Ba2 Bi1 O6 Ta1 in P4/mmm by SevenNet-0 (machine-learned potential) → volume 16 Å³/atom